Computed values

Q: What does MS2 give for NbMoS2Se2 in P-6m2?
A: The mean density of states in a window of roughly ±0.2 eV centred on EF is 0.502 states/eV per atom.

Q: What does DFT-PBE give for Cu2KSe2 in I4/mmm?
A: The mean density of states in a window of roughly ±0.2 eV centred on EF is 0.512 states/eV per atom.

Q: What does TPSS give for L21 Rh2MnSn?
A: The mean density of states in a window of roughly ±0.2 eV centred on EF is 0.434 states/eV per atom, the average Fermi velocity is 4.530 10⁵ m/s, the spin polarization near EF is 23.05 % and the highest spin moment of any atom is 3.824 μB.

Task: estimate the DFT-PBE result for orthorhombic intermetallic AuGa3 in Amm2.
Answer: mean density of states in a window of roughly ±0.2 eV centred on EF 0.401 states/eV per atom and average Fermi velocity 9.964 10⁵ m/s

Task: estimate the DFT-PBE result for rhombohedral Ti3V2CN4 in R3m.
Answer: mean density of states in a window of roughly ±0.2 eV centred on EF 0.485 states/eV per atom

Task: estimate the DFT-PBEsol result for Ca2MgPdCd in Imm2.
Answer: mean density of states in a window of roughly ±0.2 eV centred on EF 0.596 states/eV per atom

Task: estimate the DFT (r2SCAN) result for orthorhombic Be2SbTaAs4 in Pmm2.
Answer: mean density of states in a window of roughly ±0.2 eV centred on EF 0.381 states/eV per atom

Task: estimate the DFT-PBE result for orthorhombic Hf4C3N in Cmmm ([100] axis strained uniaxially by +1.5%).
Answer: mean density of states in a window of roughly ±0.2 eV centred on EF 0.164 states/eV per atom

Q: What does DFT (LDA) give for tetragonal barium bismuth tantalum oxide (Ba2BiTaO6) in P4/mmm (P = 12 GPa)?
A: The mean density of states in a window of roughly ±0.2 eV centred on EF is 0.099 states/eV per atom.

Q: What does rev-vdW-DF2 give for monoclinic FeSbTe4 in P2/m (+3.6% [010]/[001] shear strain)?
A: The mean density of states in a window of roughly ±0.2 eV centred on EF is 0.579 states/eV per atom, the E(ε) − E(0) is 4.003 meV/atom and the shear component of the stress tensor is 1.326 GPa.

Task: estimate the DFT-PBE result for orthorhombic MnS2 (manganese disulphide) in Pnnm ((001) biaxial strain, ε = +3%) (remark: doubtful).
Answer: mean density of states in a window of roughly ±0.2 eV centred on EF 0.289 states/eV per atom

Q: What does DFT-PBE give for monoclinic intermetallic Co2Ag2In3Al3 in Pm (remark: doubtful)?
A: The mean density of states in a window of roughly ±0.2 eV centred on EF is 0.331 states/eV per atom.